DFT results

gaseous GaCl2(StBu) was studied in PBE0-D3(BJ), where its Ga-Cl distance (centre to ligand) equals 2.122 Å, its Ga-S distance (centre to ligand) equals 2.155 Å, its intrinsic atomic orbital charge on the central Ga equals 0.69 e and its Bader charge on the central Ga equals 1.47 e.
Within r²SCAN, a freestanding 0.62-nm-diameter nanowire oriented along the [110] direction of copper dialuminide [I4/mcm, #140] (Al₁₂Cu₆ per period, 18 atoms in total) (remark: magnetic here, unlike the bulk, perhaps spuriously; another spin state competes) is found to have a density of states at the Fermi level of 0.375 states/(eV atom).
The V_Si defect in alpha-quartz silicon dioxide (μ_tot(q = -3) = 1 μB, μ_tot(q = -4) = 0 μB, q = -3 in a metastable atomic configuration) was studied in HSE (remark: an unsure charge correction; such barriers missed their lab check, and real ones can be far lower), where its classical capture barrier from the configuration-coordinate curves (electron capture at charge -3) equals 0.33 eV and its Marcus capture barrier (electron capture at charge -3) equals 0.51 eV.
TaBr₅(ads) → TaBr₄(ads) + Br(ads) on Al-terminated Al₃Ta(110) was studied in rev-vdW-DF2 (remark: the program warned about an electronic state), where its Ta-Br distance in the transition state (breaking bond) equals 2.87 Å, its magnitude of the transition state's imaginary frequency (rigid slab) equals 32 cm-1, its net Bader charge on the adsorbate in the transition state equals -2.05 e and its zero-point correction to the forward barrier equals -0.01 eV.
A free-standing 0.46 nm diameter [110] nanowire of Co [Fm-3m] (4 atoms per repeat) was studied in GGA-PBEsol, where its largest atomic magnetic moment equals 1.83 μB, its lowest atomic magnetic moment (negative if opposed to the largest) equals 1.80 μB and its net sum of the atomic magnetic moments (per 4-atom cell) equals 7.26 μB.
Within HSE06 on r2SCAN+rVV10 geometries, the Mg-for-Ti substitution complexed with V_O at a tetragonal PbTiO₃ 180° DW (wall plane (100)) (a and b fixed to the SrTiO₃ lattice, charge state 0, defect pair at (0.5, 0.5, 0.5) and (0.5, 0.5, 0) in the nonpolar parent cell, wall area 65 Å² per pair, wall kept planar during motion) (remark: not checked against measurements; the defect partly reverses its neighbours; may not be converged with the cell's length) is found to have a barrier for the wall to step through the defect (easier direction) of 0.242 eV, a barrier for the wall to step through the defect (harder direction) of 0.245 eV, a highest overall climb for the wall to pass the defect (easier direction) of 0.541 eV and a highest overall climb for the wall to pass the defect (harder direction) of 0.752 eV.
An O atom (bonded to 1 In, 1 Ga and 2 Zn; to 1 In, 1 Ga and 1 Zn without the defect; 3.53 Å from the defect) at interstitial H (charge -1; as a hydroxyl; nearest metals Zn at 2.5 Å, Ga at 2.8 Å, In at 2.9 Å, Zn at 3.0 Å and Ga at 3.1 Å) in amorphous InGaZnO4 (cooled at 270 K/ps) was studied in HSE06 on r2SCAN geometries (remark: such values missed their lab check; a learned potential made the glass; metals trap two of the electrons, and in HSE06 such forms are almost never as stable as charge +1; includes a lasting rearrangement of the glass), where its quadrupole coupling C_Q of ¹⁷O equals 3.36 MHz.
Within PBE0-D3(BJ), gaseous RhCp(vtms)(CO) (vtms: vinyltrimethylsilane) is found to have a shortest Rh-C distance (centre to ligand) of 1.821 Å, a longest Rh-C distance (centre to ligand) of 2.310 Å, an intrinsic atomic orbital charge on the central Rh of 0.66 e and a Bader charge on the central Rh of 0.49 e.
MgOs₃B₄ [Cmcm, #63] (DFT-r2SCAN optimised structure, a0 < c0 < b0) was studied in r2SCAN + Boltzmann transport with a constant mean free path (remark: not checked against measurements), where its transverse orbital magnetoresistance Δρ/ρ (averaged over three axes, with field times mean free path at 100 T nm) equals 0.77 %, its transverse orbital magnetoresistance Δρ/ρ (averaged over three axes, with field times mean free path at 1000 T nm) equals 35 %, its longitudinal orbital magnetoresistance Δρ/ρ (averaged over three axes, with field times mean free path at 100 T nm) equals 0.26 % and its longitudinal orbital magnetoresistance Δρ/ρ (averaged over three axes, with field times mean free path at 1000 T nm) equals 7.8 %.
Within rev-vdW-DF2//r2SCAN+rVV10, the etch step (*Si)2Si(OH)2 + HF(g) → (*Si)SiF(OH)2 + *SiH (HF breaking the Si-Si back bond; once the site has reacted with 1 H2O) on Si(111), with one H on each top Si atom (1.15 nm² cell) (remark: r2SCAN+rVV10 missed its lab check on barriers) is found to have an activation barrier (from the adsorbed state) of 1.54 eV, a transition-state energy (relative to the separated reactants) of 1.03 eV and a reverse barrier of 2.07 eV.
Within rev-vdW-DF2, NO/W(110) (remark: some starts fell apart, so it may be short-lived) is found to have a shortest bond from adsorbate N to surface W of 2.03 Å, a shortest bond from adsorbate O to surface W of 1.97 Å and a N-O bond length within the adsorbate of 1.45 Å.
self-trapped holes (a peroxide at charge +2) in amorphous In-Ga-Zn oxide (In:Ga:Zn = 1:1:2) (on atoms within a few Å of an O site at the top of the valence band, originally bonded to Zn at 1.93 Å, In at 2.13 Å, Zn at 2.15 Å, In at 2.45 Å) was studied in DD-PBE0 (remark: a learned potential made the glass; not checked against measurements, and a related check on crystals missed; one site in one model; includes a lasting rearrangement of the glass), where its transition level below conduction band (+2/0) equals 2.45 eV and its transition level above valence band (+2/0) equals 1.05 eV.
The reaction Mo(NMe2)4 → Mo(NMe2)3* + NMe2* (Mo(NMe2)4 = tetrakis(dimethylamido)molybdenum) at a full inhibitor layer of butanethiol (bound by BuSH → C4H9S* + ½ H2; 5.9 per nm²), less one molecule per cell, on pristine Mo(110) (in-plane cell area 1.54 nm²) was studied in r2SCAN+rVV10 (remark: not checked against measurements; from a constrained structure, not a true saddle), where its transition-state energy (relative to the separated reactants) equals 5.61 eV and its shift of the transition-state energy by the inhibitor (inhibited less uninhibited surface, each at its best site) equals 9.88 eV.
Within LAK on r2SCAN geometries, an O atom (bonded to 3 Ga at 1.86 to 2.07 Å) in Ga-Zn-O in the amorphous phase (Ga:Zn at. ratio 5:1) (undefected host, quenched structure no. 1) (remark: such values missed their lab check; a learned potential made the glass) is found to have a quadrupole coupling C_Q of ¹⁷O of -4.42 MHz.
the Al vacancy on Al-terminated I4/mmm Al4Ca(112) (ideal cut, lowest-energy termination) was studied in r2SCAN + transition-state theory with r2SCAN vibrations (remark: this method missed its lab check on pure metals' adatoms; a lower path may exist; uses lower magnetic states in which it wasn't relaxed), where its log10 of the defect's own diffusion coefficient in cm²/s at 300 °C (across [-110]) equals -10.6, its log10 of the surface mass-transport diffusivity δD in cm³/s at 100 °C (across [-110], stoichiometric crystal) equals -35.2, its log10 of the surface mass-transport diffusivity δD in cm³/s at 300 °C (across [-110], stoichiometric crystal) equals -25.5 and its log10 of the surface mass-transport diffusivity δD in cm³/s at 400 °C (across [-110], stoichiometric crystal) equals -22.8.
Within r²SCAN, C on Al's site next to interstitial O in alpha-Al2O3 [R-3c] (charge -1) is found to have a Bader charge of O (one atom 0.6 Å from the defect's centre) of -1.13 e, a Bader charge of O (one atom 1.7 Å from the defect's centre) of -1.46 e, a Bader charge of O (one atom 1.8 Å from the defect's centre) of -1.42 e, a Bader charge of O (one atom 2.3 Å from the defect's centre) of -1.62 e, a Bader charge of O (mean over 2 atoms 2.5 Å from the defect's centre) of -1.61 e and a Bader charge of O (one atom 2.6 Å from the defect's centre) of -1.64 e.
Within scalar-relativistic Hartree-Fock, a pair of neutral Cl and Cd atoms in vacuum (lowest electronic state found, classical scattering, repulsive part of the potential, vs. center-of-mass energy) (remark: not checked against measurements; the basis may hold a barely bound electron too tightly) is found to have a momentum-transfer cross section (at 3000 eV) of 0.638 Å².
Co-for-Si substitution at the Si-terminated CoSi₂(111)/Ta-terminated TaN(0001) (WC-type) CSL interface (substituting on the most compressed Si site, one antisite atom per 0.86 nm², matched at 7:12 surface cells, rotated by 10.9°, TaN strained by -2.2% and -2.2%) was studied in r²SCAN (remark: not checked against measurements; an idealized interface, with no sites tried inside the TaN), where its segregation energy from a substitutional site in bulk CoSi2 (negative if bound) equals 0.12 eV.
SiClN(C(CH3)(NCH3))(CH3) adsorbed on Co/Si-terminated CoSi(100) was studied in rev-vdW-DF2 (remark: this method missed its lab check), where its formation energy (against CH4(g), NH3(g), SiH4(g), HCl(g) and H2(g)) equals 1.22 eV.
the gas-phase electron-impact dissociative ionization MnO₃Cl + e⁻ → O⁺ + MnO₂Cl + 2e⁻ was studied in r2SCAN-D4//ωB97X-D3(BJ) (remark: not checked against measurements; the double hybrid and the other functionals disagree; a ground state's spin is unsure), where its thermochemical threshold energy at 0 K equals 17.53 eV.
gaseous SO2Cl2 (name: sulfuryl chloride) was studied in binary-encounter-Bethe (BEB) theory on Hartree-Fock orbitals with an ωB97M-V threshold (remark: not checked against measurements), where its electron-impact ionization rate coefficient (Maxwellian electrons, kT = 2 eV) equals 7.8e-17 m³/s, its electron-impact ionization rate coefficient (Maxwellian electrons, kT = 3 eV) equals 9.5e-16 m³/s, its electron-impact ionization rate coefficient (Maxwellian electrons, kT = 5 eV) equals 8.5e-15 m³/s and its electron-impact ionization rate coefficient (Maxwellian electrons, kT = 10 eV) equals 5.6e-14 m³/s.
Within transition-state theory on optB88-vdW//r2SCAN+rVV10, RuO4 adsorbed on a full inhibitor layer of ethanol (bound by EtOH → C2H5O* + ½ H2; 6.7 per nm²) on pristine (100) surface of TiN (surface cell area 1.78 nm², p = 10 Pa) (remark: not checked against measurements; its electronic state is in doubt; the adsorbed precursor is ionized, so this holds only at about one per cell; with estimated vibrations) is found to have a log10 of the equilibrium fractional coverage by the intact molecule, ignoring reactions (250 °C) of -1.6.
Within PBE0-D3(BJ)//ωB97X-D3(BJ), the gas-phase DI process e⁻ + ZnCl₂(AsH₃) → 2e⁻ + ZnCl₂⁺ + AsH₃ (remark: not checked against measurements) is found to have a thermochemical threshold energy at 0 K of 11.79 eV.
Within r2SCAN + spin-orbit coupling, Ta₂CrB₂ [P4/mbm, #127] (DFT-r2SCAN optimised crystal structure) is found to have a ballistic conductance per area (across the (001) plane) of 0.270 ×10¹⁵ S/m², a ballistic conductance per area (across the (100) plane) of 0.198 ×10¹⁵ S/m², a ballistic conductance per area (across the (110) plane) of 0.204 ×10¹⁵ S/m², a ballistic conductance per area (across the (101) plane) of 0.267 ×10¹⁵ S/m² and a ballistic conductance per area (across the (111) plane) of 0.262 ×10¹⁵ S/m².
Within LDA, yttrium-doped Hf₀.₅Zr₀.₅O₂ in the polar Pca2_1 phase, Y on 12.5% of cation sites with compensating V_O on 3.12% of O sites ((111) thin film under -2% epitaxial strain, equal biaxial, one Hf₁₄Zr₁₄Y₄O₆₂ SQS supercell, single-domain, Cartesian 1 along the longest lattice vector of the polar cell, 3 along +P with fluorite as the zero of polarization) (remark: not checked against measurements) is found to have an elastic constant C44 of 73 GPa, an elastic constant C55 of 74 GPa and an elastic constant C66 of 103 GPa.
The reaction Ru(tmm)(CO)3 → Ru(tmm)(CO)2* + CO (Ru(tmm)(CO)3 = tricarbonyl(trimethylenemethane)ruthenium) at a full inhibitor layer of acetylacetone (enol) (bound by Hacac + OH* → C5H7O2* + H2O; 2.8 per nm²), less one molecule per cell, on Cu₂O(100) with 5.6 bridging OH per 100 Å² (model for the native oxide on copper) (surface cell area 1.43 nm², p = 10 Pa) was studied in transition-state theory on optB88-vdW//r2SCAN+rVV10 (remark: not checked against measurements; from a constrained structure, not a true saddle; with estimated vibrations), where its Arrhenius activation energy of the reaction from the adsorbed state (250 °C) equals 1.71 eV, its log10 of the rate constant of the reaction from the adsorbed state in s⁻¹ (250 °C) equals -4.1, its log10 of the reverse rate constant in s⁻¹ (250 °C) equals 8.3 and its log10 of the reaction probability per collision (250 °C) equals -15.0.
Within r2SCAN-D4/SMD//B3LYP-D4 with 12 explicit outer waters, the acid ionization [Ni(C₆H₄O₂)(H₂O)₄](aq) ⇌ H⁺(aq) + [Ni(C₆H₄O₂)(OH)(H₂O)₃]⁻(aq) (ligand, in any protonation state: catecholate) (remark: the same calculation in ωB97M-V/SMD missed its lab check; the method's mean absolute error on like measurements is 2.6 log units) is found to have a pKa at 25 °C of 9.9.
A surface Si atom (bonded to 4 Ni and Si, and to N of the adsorbate; 0.1 Å above the adsorbate-free surface's top heavy atom) beside reacted SiH(NMe2)3 (split into C6H18N3Si (on Si) and H (on Ni)) on clean NiSi(010) surface (indexed in Pnma with b as the shortest axis) (at a coverage of 0.89/nm²) was studied in r2SCAN ΔSCF on r2SCAN+rVV10 geometries (remark: its lab check passed, but had no case like this; the thin slab distorts; the surface is metastable, as it has a lower form; other products may be lower), where its core-level Si 2p3/2 binding energy (from the Fermi level, calibrated to one measured line) equals 99.80 eV, its core-level Si 2p3/2 binding-energy shift (relative to the substrate's own line) equals 0.23 eV, its initial-state part of the Si 2p3/2 shift (relative to the substrate's own line) equals 0.14 eV and its final-state (screening) part of the Si 2p3/2 shift (relative to the substrate's own line) equals 0.09 eV.
Within PBE0-D3(BJ), the gas-phase reaction HfFCl3 → HfFCl2 + Cl (remark: not checked against measurements) is found to have a bond dissociation enthalpy at 298 K of 500.6 kJ/mol and a reaction entropy at 298 K and 1 bar of 142 J/(mol K).
Within LAK on r2SCAN geometries, an O atom (bonded to 3 In; 2.08 Å from the defect) at interstitial H (charge -1; as a hydroxyl; nearest metals Zn at 2.3 Å, In at 2.4 Å, In at 2.7 Å, In at 2.8 Å and In at 3.0 Å) in amorphous oxide with a metal composition of In:Ga:Zn = 3:1:2 (remark: such values missed their lab check; a learned potential made the glass; metals trap two of the electrons, and in HSE06 such forms are almost never as stable as charge +1; includes a lasting rearrangement of the glass) is found to have a quadrupole coupling C_Q of ¹⁷O of 5.01 MHz.
the wet-etch step in which H₃PO₄ in water breaks the Ga-P bond of the GaP cluster model Ga(OH)₂(H₂O)-PH₂ (microsolvated by 3 extra waters, 1 mol/L etchant, metal binds the entering ligand first) was studied in ωB97M-V/C-PCM//B3LYP-D4 (remark: this method missed its lab check; in ωB97M-V/SMD it lies below a neighboring minimum, so is no barrier from that side; includes the metal's uptake of water; the metal may hold too few waters), where its Gibbs energy of the third transition state relative to the separated reactants (Ga-P breaks, 25 °C) equals -34.4 kJ/mol.
The (F_O + Mg_Hf) complex in monoclinic hafnium dioxide (charge -1, on the O site with 3 Hf at 2.04 to 2.14 Å, atom: F with 2 Hf at 2.13 to 2.23 Å, 1 Mg at 2.19 Å and 4 O at 2.54 to 2.77 Å, part of the defect) was studied in r2SCAN ΔSCF (remark: such values missed their lab check, which had only other elements), where its core-level F 1s binding-energy shift (relative to F on O's site at charge +1) equals -1.01 eV, its initial-state part of the F 1s shift (relative to F on O's site at charge +1) equals -1.05 eV and its final-state (screening) part of the F 1s shift (relative to F on O's site at charge +1) equals 0.04 eV.